{"formula": "bare (110) face of tungsten", "case": "(cyclopentadienyl)tris(dimethylamido)hafnium adsorbed on a full inhibitor layer of hexanethiol (bound by HexSH → C6H13S* + ½ H2; 6.1 per nm²), 1.48 nm² supercell, gas pressure 10 Pa", "xc": "transition-state theory on r2SCAN+rVV10", "remark": "not checked against measurements; with estimated vibrations", "log10(equilibrium coverage) of the molecularly adsorbed species at 250 °C, as a fraction of sites and with reactions neglected": -10.5}
{"formula": "bare (0001) face of ruthenium", "case": "bis(ethylcyclopentadienyl)ruthenium adsorbed on a full inhibitor layer of 1-octanethiol (bound by OctSH → C8H17S* + ½ H2; 5.7 per nm²), 1.57 nm² supercell, gas pressure 10 Pa", "xc": "transition-state theory on rev-vdW-DF2//r2SCAN+rVV10", "remark": "not checked against measurements; with estimated vibrations", "log10(equilibrium coverage) of the molecularly adsorbed species at 250 °C, as a fraction of sites and with reactions neglected": -11.6}
{"formula": "bare Cu(111)", "case": "(1-ethyl-1,4-cyclohexadiene)(ethylbenzene)ruthenium adsorbed on a full inhibitor layer of acetylacetone (enol) (bound by Hacac → C5H7O2* + ½ H2; 2.7 per nm²), less one molecule per cell,, 1.48 nm² cell, gas at 10 Pa", "xc": "transition-state theory on r2SCAN+rVV10", "remark": "not checked against measurements; the inhibitors move aside, over an unknown barrier; with estimated vibrations", "log10(equilibrium coverage) of the molecularly adsorbed species at 250 °C, as a fraction of sites and with reactions neglected": -4.5}
{"formula": "amorphous SiO2 with 4.1 OH per nm²", "case": "(cyclopentadienyl)tris(dimethylamido)hafnium adsorbed on a full inhibitor layer of octylphosphonic acid (bound by OctPO3H2 + OH* → PC8H18O3* + H2O; 4.1 per nm²), less one molecule per cell,, 1.45 nm² cell, gas at 10 Pa", "xc": "transition-state theory on r2SCAN+rVV10", "remark": "not checked against measurements; one patch of a glass that a learned potential made; the reference layer relaxed to a lower form; the slab has a lower form; with estimated vibrations", "log10(equilibrium coverage) of the molecularly adsorbed species at 250 °C, as a fraction of sites and with reactions neglected": -7.8}
{"formula": "amorphous HfO2 surface bearing 6.7 OH groups per nm²", "case": "MoO2Cl2 adsorbed on a full inhibitor layer of bis(dimethylamino)dimethylsilane (bound by SiMe2(NMe2)2 + H* → SiC4H12N* + C2H7N; 1.7 per nm²), less one molecule per cell,, 1.19 nm² supercell, gas pressure 10 Pa", "xc": "transition-state theory on rev-vdW-DF2//r2SCAN+rVV10", "remark": "not checked against measurements; one patch of a glass that a learned potential made; with estimated vibrations", "log10(equilibrium coverage) of the molecularly adsorbed species at 400 °C, as a fraction of sites and with reactions neglected": -4.8}
{"formula": "clean TiN(100)", "case": "tricarbonyl(trimethylenemethane)ruthenium adsorbed on a full inhibitor layer of (dimethylamino)dimethyl(octyl)silane (bound by SiMe2(nOct)(NMe2) → SiC12H28N* + ½ H2; 1.1 per nm²), less one molecule per cell,, 1.78 nm² supercell, gas pressure 10 Pa", "xc": "transition-state theory on rev-vdW-DF2//r2SCAN+rVV10", "remark": "not checked against measurements; its electronic state is in doubt; with estimated vibrations", "log10(equilibrium coverage) of the molecularly adsorbed species at 250 °C, as a fraction of sites and with reactions neglected": -3.9}
{"formula": "β-Si3N4(0001) with mixed OH/NH termination (6.0 and 6.0 groups per nm², respectively)", "case": "trimethoxy(propyl)silane adsorbed, 1.50 nm² supercell, gas pressure 10 Pa", "xc": "transition-state theory on rev-vdW-DF2//r2SCAN+rVV10", "remark": "not checked against measurements; the slab has a lower form", "log10(equilibrium coverage) of the molecularly adsorbed species at 250 °C, as a fraction of sites and with reactions neglected": -7.2}
{"formula": "amorphous MoO3 with 4.1 OH per nm² (a model of molybdenum's native oxide), carrying the product of MoOCl4 → MoOCl3* + Cl*", "case": "H2 adsorbed, 1.46 nm² cell, gas at 10 Pa", "xc": "transition-state theory on optB88-vdW//r2SCAN+rVV10", "remark": "not checked against measurements; one patch of a glass that a learned potential made; the precursor's own reaction is doubtful", "log10(equilibrium coverage) of the molecularly adsorbed species at 250 °C, as a fraction of sites and with reactions neglected": -6.6}